At the r2SCAN+rVV10 level, H2O adsorbed on a full inhibitor layer of butyl(dimethylamino)dimethylsilane (bound by SiMe2(nBu)(NMe2) + H* → SiC6H15* + C2H7N; 2.5 per nm²) on amorphous HfO2 with 6.7 OH/nm² (1.19 nm² supercell) (remark: this method missed its lab check on layers' densities and losses; one patch of a glass that a learned potential made) shows a molecular ΔE_ads (negative for binding) of -1.08 eV.
At the rev-vdW-DF2//r2SCAN+rVV10 level, MoO2Cl2 adsorbed on a full inhibitor layer of methanesulfonic acid (bound by MeSO3H → CH3SO3* + ½ H2; 5.6 per nm²) on TiN(100) (clean surface) (1.78 nm² supercell) (remark: not checked against measurements; its electronic state is in doubt) shows a molecular ΔE_ads (negative for binding) of -0.35 eV.
At the HSE06-D3(BJ)//r2SCAN+rVV10 level, SiH2I2 adsorbed on a full inhibitor layer of (dimethylamino)trimethylsilane (bound by SiMe3(NMe2) + H* → SiC3H9* + C2H7N; 2.8 per nm²), less one molecule per cell, on amorphous SiO2 with 4.1 OH/nm² (1.45 nm² supercell) (remark: not checked against measurements; one patch of a glass that a learned potential made; the slab has a lower form) shows a molecular ΔE_ads (negative for binding) of -0.70 eV.
According to r2SCAN+rVV10, bis(ethylcyclopentadienyl)ruthenium adsorbed on a full inhibitor layer of butanethiol (bound by BuSH → C4H9S* + ½ H2; 5.3 per nm²) on tungsten (110) surface with an ordered (2×1) oxygen adlayer in three-fold hollows at half-monolayer coverage (1.70 nm² supercell) (remark: not checked against measurements) has a molecular ΔE_ads (negative for binding) of -0.66 eV.